Simulation summary

| Compound | System | Method | Remark | Electronic reaction energy ΔE<sub>r</sub> [eV] | Δ<sub>r</sub>G at 200 °C, p<sub>i</sub> = 1 bar for every gas [eV] | Δ<sub>r</sub>G at 300 °C, p<sub>i</sub> = 1 bar for every gas [eV] | Δ<sub>r</sub>G at 400 °C, p<sub>i</sub> = 1 bar for every gas [eV] |
|---|---|---|---|---|---|---|---|
| reaction Ru(cymene)(chd)(g) + 21/2 CH3OH(g) → Ru(s) + 21/2 CO(g) + 16 CH4(g) | chd: 1,3-cyclohexadiene, cymene: p-cymene | rev-vdW-DF2 | this method missed its lab check, putting depositions too far uphill | 0.69 | -11.08 | -13.18 | -15.26 |